Computed values

| crystal | space group | method | remark | result | lab value |
|---|---|---|---|---|---|
| Ti2W3CN4 | P3m1 | PET-MAD-S 1.6 (machine-learned potential) | - | stiffness matrix element C44 166.7 GPa; Poisson's ratio ν$_{H}$ in the Hill approximation 0.229; longitudinal sound speed in the polycrystalline material 6.605 km/s; transverse elastic wave velocity in the polycrystal 3.918 km/s; Debye temperature derived from elastic moduli 598.9 K | - |
| trigonal Cd$_{2}$HgZn$_{3}$Te$_{6}$ | P3m1, #156 | Stillinger-Weber (force field) | - | stiffness matrix element C44 15.74 GPa | - |
| cubic zirconium nitride | - | DFT-PBE | - | stiffness matrix element C44 121.6 GPa; Poisson's ratio ν$_{H}$ in the Hill approximation 0.249; longitudinal sound speed in the polycrystalline material 7.956 km/s; transverse elastic wave velocity in the polycrystal 4.596 km/s; Debye temperature derived from elastic moduli 661.6 K | C44 = 138 GPa (rock salt), Poisson's ratio = 0.25, Debye temperature = 515 K (calorimetric) |
| trigonal In$_{2}$GaP$_{2}$Sb | P3m1, #156 | DFT (LDA) | - | stiffness matrix element C44 29.31 GPa; Poisson's ratio ν$_{H}$ in the Hill approximation 0.278; Vickers hardness H$_{V}$ from an empirical formula 5.109 GPa; longitudinal sound speed in the polycrystalline material 4.612 km/s; transverse elastic wave velocity in the polycrystal 2.556 km/s; Debye temperature derived from elastic moduli 286.8 K | - |
| InGaS2 | R3m | SevenNet-0+D3(BJ) (machine-learned potential) | - | stiffness matrix element C44 7.55 GPa | - |
| tetragonal Cs$_{2}$CuAlI$_{6}$ | P4/mmm, #123 | PET-OMAD-S (machine-learned potential) | - | stiffness matrix element C44 11.88 GPa | - |
| trigonal MgCoO$_{2}$ | P3m1, #156 | MACE-MPA-0 (machine-learned potential) | not the ground state | stiffness matrix element C44 50.28 GPa; Poisson's ratio ν$_{H}$ in the Hill approximation 0.336; longitudinal sound speed in the polycrystalline material 7.134 km/s; transverse elastic wave velocity in the polycrystal 3.543 km/s; Debye temperature derived from elastic moduli 513.3 K | - |
| Fe6PtPd | P4/mmm | PET-OMat-S (machine-learned potential) | - | stiffness matrix element C44 69.83 GPa | - |
| VSiC2 | P3m1 | MACE-MPA-0 (machine-learned potential) | - | stiffness matrix element C44 63.44 GPa | - |
| trigonal Ga$_{3}$AlSb$_{2}$As$_{2}$ | P3m1, #156 | PET-OMat-S (machine-learned potential) | - | stiffness matrix element C44 25.48 GPa | - |
| fcc rhodium | - | DFT (LDA) | - | stiffness matrix element C44 223.6 GPa; Poisson's ratio ν$_{H}$ in the Hill approximation 0.257; longitudinal sound speed in the polycrystalline material 6.606 km/s; transverse elastic wave velocity in the polycrystal 3.776 km/s; Debye temperature derived from elastic moduli 528.2 K | C44 = 184 GPa (single crystal), Poisson's ratio = 0.26 (fcc), longitudinal speed of sound = 6.194 km/s (298 K), transverse speed of sound = 3.47 km/s, Debye temperature = 480 K (fcc) |
| WMoN2 | P3m1 | MACE-MPA-0 (machine-learned potential) | - | stiffness matrix element C44 41.06 GPa; Poisson's ratio ν$_{H}$ in the Hill approximation 0.382; longitudinal sound speed in the polycrystalline material 5.019 km/s; transverse elastic wave velocity in the polycrystal 2.193 km/s; Debye temperature derived from elastic moduli 323.5 K | - |
| tetragonal Pb$_{3}$Si | P$\bar{4}$m2, #115 | PET-OMAD-S (machine-learned potential) | - | stiffness matrix element C44 15.01 GPa; Poisson's ratio ν$_{H}$ in the Hill approximation 0.362; longitudinal sound speed in the polycrystalline material 2.545 km/s; transverse elastic wave velocity in the polycrystal 1.184 km/s; Debye temperature derived from elastic moduli 121.0 K | - |
| TaCrC2 | P4/mmm | PET-OMat-S (machine-learned potential) | - | stiffness matrix element C44 122.1 GPa | - |
| In3GaTe2Se2 | P3m1 | PET-OMAD-S+D3(BJ) (machine-learned potential) | - | stiffness matrix element C44 13.72 GPa | - |
| trigonal Mg$_{2}$HgZn$_{3}$S$_{6}$ | P3m1, #156 | MACE-MPA-0+D3(BJ) (machine-learned potential) | - | stiffness matrix element C44 18.05 GPa; Poisson's ratio ν$_{H}$ in the Hill approximation 0.351; longitudinal sound speed in the polycrystalline material 4.824 km/s; transverse elastic wave velocity in the polycrystal 2.312 km/s; Debye temperature derived from elastic moduli 278.4 K | - |